Simulation summary

Formula, Case, Theory, Remark, E_des of the etch product [eV]
NiCl2(10-14) plus one NiCl2 unit, "reaction Ni(DME)* + 2 Cl* → NiCl2(DME)(g) (DME = 1,2-dimethoxyethane) at the added Ni atom (originally bonded to 4 Cl), 1.44 nm² slab cell", RPBE//r2SCAN+rVV10, not checked against measurements, -0.02
(100) face of β-ZrF4, "reaction Zr(tfac)3* + F* → Zr vacancy + ZrF(tfac)3(g) (tfac = trifluoroacetylacetonate) at a top Zr atom (originally bonded to 6 F), 1.54 nm² slab cell", HSE06-D3(BJ)//r2SCAN+rVV10, not checked against measurements; a state may be metastable; crowded by its periodic images, 3.43
(10-14) surface of MgCl2, "reaction Mg(SCH3)* + Cl* → Mg vacancy + MgCl(SCH3)(g) at a top Mg atom (originally bonded to 5 Cl), 1.56 nm² slab cell", r2SCAN+rVV10, not checked against measurements, 3.67
bare β-Ga2O3(010), "reaction GaCl3(CH3CN)* + 3 H* (on O) → Ga vacancy holding 3 H + GaCl3(CH3CN)(g) at a top Ga atom (originally bonded to 3 O), 1.37 nm² cell", r2SCAN+rVV10, "not checked against measurements; a state may be metastable; the surface is metastable, as it has a lower form", 3.08
clean (0001)-oriented α-Al2O3 slab, "reaction AlCl3(THF)* + 3 H* (on O) → Al vacancy holding 3 H + AlCl3(THF)(g) at a top Al atom (originally bonded to 3 O), 1.37 nm² slab cell", rev-vdW-DF2//r2SCAN+rVV10, not checked against measurements; a state may be metastable, 2.38
(110) surface of CuCl, "reaction Cu(CNCH3)* + Cl* → Cu vacancy + CuCl(CNCH3)(g) at a top Cu atom (originally bonded to 3 Cl), 1.60 nm² slab cell", ωB97M-V//r2SCAN+rVV10, "not checked against measurements; the whole slab distorted, so it may not be the real surface", 1.79
β-ZrF4(100) plus one ZrF4 formula unit, "reaction Zr(tfac)* + 3 F* → ZrF3(tfac)(g) (tfac = trifluoroacetylacetonate) at the added Zr atom (originally bonded to 6 F), 1.54 nm² slab cell", ωB97M-V//r2SCAN+rVV10, not checked against measurements, 2.66
(10-14) surface of MnCl2, "reaction Mn(THF)2* + 2 Cl* → Mn vacancy + MnCl2(THF)2(g) at a top Mn atom (originally bonded to 5 Cl), 1.58 nm² slab cell", r2SCAN+rVV10, not checked against measurements; a state may be metastable, 2.44
α-AlF3(01-12) at its fivefold-coordinated site, "reaction Al(acnac)2* + F* → Al vacancy + AlF(acnac)2(g) (acnac = 4-iminopent-2-en-2-olate) at a top Al atom (originally bonded to 5 F), 1.92 nm² slab cell", ωB97M-V//r2SCAN+rVV10, not checked against measurements; a state may be metastable, 5.42
fluorinated monoclinic HfO2(-111) surface at a F coverage of 18.3 nm⁻², "reaction Hf(py)2* + 4 F* → Hf vacancy + HfF4(py)2(g) (py = pyridine) at a top Hf atom (originally bonded to 6 F; already out on the surface, 6.3 Å from its lattice site), after surface restructuring, in a cell of 1.31 nm²", r2SCAN+rVV10, "not checked against measurements; crowded by its periodic images; the surface has many rebuilt forms, and lower ones may exist; the surface is metastable, as it has a lower form", 3.99
CdF2(111), "reaction Cd(NMe2)* + F* → Cd vacancy + CdF(NMe2)(g) at a top Cd atom (originally bonded to 7 F), 1.50 nm² cell", r2SCAN+rVV10, not checked against measurements; a state may be metastable, 4.38
(10-10) surface of LaCl3, "reaction La(SMe2)* + 3 Cl* → La vacancy + LaCl3(SMe2)(g) at a top La atom (originally bonded to 8 Cl), 1.96 nm² slab cell", rev-vdW-DF2//r2SCAN+rVV10, not checked against measurements, 4.40
chlorinated m-HfO2(-111) with 9.2 Cl/nm², "reaction Hf(CH3COO)2* + 2 Cl* → Hf vacancy + HfCl2(CH3COO)2(g) at a top Hf atom (originally bonded to 4 O and 3 Cl), 1.31 nm² slab cell", rev-vdW-DF2//r2SCAN+rVV10, not checked against measurements; includes the strain of a crowded layer; may include a rearrangement of the surface, 2.31
(111) surface of BaF2, "reaction Ba(NMe2)* + F* → Ba vacancy + BaF(NMe2)(g) at a top Ba atom (originally bonded to 7 F), 1.48 nm² slab cell", r2SCAN+rVV10, not checked against measurements, 5.47
(100) face of ZnCl2 in the δ phase, "reaction Zn(py)2* + 2 Cl* → Zn vacancy + ZnCl2(py)2(g) (py = pyridine) at a top Zn atom (originally bonded to 4 Cl), 1.82 nm² slab cell", rev-vdW-DF2//r2SCAN+rVV10, not checked against measurements, 1.90
(001) surface of CuCl2, "reaction Cu(PF3)2* + 2 Cl* → Cu vacancy + CuCl2(PF3)2(g) at a top Cu atom (originally bonded to 4 Cl), 1.67 nm² slab cell", r2SCAN+rVV10, "not checked against measurements; a lower magnetic state may exist; an electron also moves, which the equation doesn't show; another spin state is close in energy; its electronic state is in doubt", 1.83
ScF3(100) at its sixfold site, "reaction Sc(py)2* + 3 F* → Sc vacancy + ScF3(py)2(g) (py = pyridine) at a top Sc atom (originally bonded to 6 F), 1.62 nm² cell", RPBE//r2SCAN+rVV10, not checked against measurements; a state may be metastable; includes a rearrangement of the surface; the vacancy's form may be peculiar to r2SCAN+rVV10, 2.40
adsorbate-free rutile-type SnO2(110), "reaction Sn(tfac)4* + 4 H* (on O) → Sn vacancy holding 4 H + Sn(tfac)4(g) (tfac = trifluoroacetylacetonate) at a top Sn atom (originally bonded to 5 O), 1.29 nm² slab cell", r2SCAN+rVV10, not checked against measurements; a state may be metastable; crowded by its periodic images; sensitive to the slab's thickness, 3.72
CoCl2(10-14), "reaction Co(N2H4)* + 2 Cl* → Co vacancy + CoCl2(N2H4)(g) at a top Co atom (originally bonded to 5 Cl), 1.49 nm² cell", rev-vdW-DF2//r2SCAN+rVV10, not checked against measurements, 2.05
ZnF2(110), "reaction Zn(DME)* + 2 F* → Zn vacancy + ZnF2(DME)(g) (DME = 1,2-dimethoxyethane) at a top Zn atom (originally bonded to 5 F), 1.65 nm² cell", r2SCAN+rVV10, not checked against measurements, 4.88
CuBr(110), "reaction Cu(TMEDA)* + Br* → Cu vacancy + CuBr(TMEDA)(g) (TMEDA = tetramethylethylenediamine) at a top Cu atom (originally bonded to 3 Br), 1.78 nm² cell", HSE06-D3(BJ)//r2SCAN+rVV10, "not checked against measurements; the whole slab distorted, so it may not be the real surface", 2.31
GaF3(01-12) at its fivefold site, "reaction Ga(OiPr)3* → Ga vacancy + Ga(OiPr)3(g) at a top Ga atom (originally bonded to 5 F), 2.01 nm² cell", ωB97M-V//r2SCAN+rVV10, "not checked against measurements; a state is an ion pair, not a neutral adsorbed molecule; a state may be metastable", 4.89
(110) surface of MgF2, "reaction Mg(acnac)* + F* → Mg vacancy + MgF(acnac)(g) (acnac = 4-iminopent-2-en-2-olate) at a top Mg atom (originally bonded to 5 F), 1.58 nm² slab cell", RPBE//r2SCAN+rVV10, not checked against measurements, 3.26
β-PbF2(111), "reaction PbBr* + F* → Pb vacancy + PbFBr(g) at a top Pb atom (originally bonded to 7 F), 1.35 nm² cell", rev-vdW-DF2//r2SCAN+rVV10, not checked against measurements; may include a rearrangement of the surface; the vacancy's form may be peculiar to r2SCAN+rVV10, 2.85
(0001) surface of LaF3, "reaction La(NH2)3* → La vacancy + La(NH2)3(g) at a top La atom (originally bonded to 9 F), 1.33 nm² slab cell", r2SCAN+rVV10, not checked against measurements; a state may be metastable, 6.02
(111) surface of SrF2, "reaction Sr(NH2)* + F* → Sr vacancy + SrF(NH2)(g) at a top Sr atom (originally bonded to 7 F), 1.29 nm² slab cell", r2SCAN+rVV10, not checked against measurements, 6.44
amorphous HfOF2, "reaction Hf(C2H5)* + 3 F* → Hf vacancy + HfF3(C2H5)(g) at a top Hf atom (originally bonded to 6 F), 1.39 nm² cell", ωB97M-V//r2SCAN+rVV10, not checked against measurements; a state may be metastable; one site of one small amorphous model, 3.02
(110) facet of α-PdCl2, "reaction PdBr* + Cl* → Pd vacancy + PdClBr(g) at a top Pd atom (originally bonded to 4 Cl), 1.55 nm² slab cell", r2SCAN+rVV10, not checked against measurements; another spin state is close in energy, 5.24
(010) surface of YF3, "reaction Y(HCOO)2* + F* → Y vacancy + YF(HCOO)2(g) at a top Y atom (originally bonded to 8 F), 1.66 nm² slab cell", ωB97M-V//r2SCAN+rVV10, not checked against measurements, 6.48
"MgO (100) surface, no adsorbates", "reaction MgCl2(CH3CN)2* + 2 H* (on O) → Mg vacancy holding 2 H + MgCl2(CH3CN)2(g) at a top Mg atom (originally bonded to 5 O), 1.41 nm² slab cell", rev-vdW-DF2//r2SCAN+rVV10, not checked against measurements; a state may be metastable, 2.15
(111) surface of CaF2, "reaction Ca(Me2amd)* + F* → Ca vacancy + CaF(Me2amd)(g) (Me2amd = N,N'-dimethylacetamidinate) at a top Ca atom (originally bonded to 7 F), 1.52 nm² slab cell", rev-vdW-DF2//r2SCAN+rVV10, not checked against measurements, 4.85
fivefold site of CrF3(01-12), "reaction CrCl* + 2 F* → Cr vacancy + CrF2Cl(g) at a top Cr atom (originally bonded to 5 F), 1.27 nm² slab cell", r2SCAN+rVV10, not checked against measurements; a state may be metastable; includes a rearrangement of the surface, 6.26